[r²SCAN] Zr2HfN (space group C2), [100] axis strained uniaxially by -1%: longest Hf bond length in the first coordination shell = 2.237 Å, average transverse strain = 0.308 %